Calculated properties

GGA-PBEsol run on perovskite CaTiO3 with 2 Nd substituting for Ca and 1 Ca vacancy per 8 formula units, minimum-energy configuration among those tried, full stress relaxation, space group 25, pseudocubic axes a ≤ b ≤ c (remark: the same calculation in PBEsol on the r2SCAN+rVV10 structure missed its lab check) finished: ion-clamped dielectric constant in the a direction = 5.94, b-axis optical permittivity = 6.19, electronic (ion-clamped) permittivity along c = 5.75
GGA-PBEsol run on perovskite (BaZrO3)_8 cell with 1 O missing and Ga occupying 2 of the Zr positions, most favourable arrangement found, vanishing stress tensor, Amm2, pseudocubic setting with a ≤ b ≤ c (remark: the same calculation in PBEsol on the r2SCAN+rVV10 structure missed its lab check) finished: ion-clamped dielectric constant in the a direction = 4.87, b-axis optical permittivity = 4.87, electronic (ion-clamped) permittivity along c = 4.74
GGA-PBEsol run on perovskite cell of 8 SrTiO3 units with 4 of its strontium atoms replaced by barium, one quasi-random cell, (110) film at 0% biaxial strain, space group Cc, pseudocubic axes a ≤ b (remark: the same calculation in PBEsol on the r2SCAN+rVV10 structure missed its lab check; for one orientation of the dopants) finished: ion-clamped dielectric constant in the a direction = 6.09, b-axis optical permittivity = 6.09, electronic (ion-clamped) permittivity along c = 6.09
PBEsol on r2SCAN+rVV10 geometries run on perovskite BaZrO3 with 1 Mg for Zr and 1 O vacancy in 8 formula units, lowest arrangement found, stress-free, space group P4mm, pseudocubic axes a ≤ b ≤ c (remark: this method missed its lab check; its symmetry isn't settled) finished: ion-clamped dielectric constant in the a direction = 4.75, b-axis optical permittivity = 4.75, electronic (ion-clamped) permittivity along c = 4.77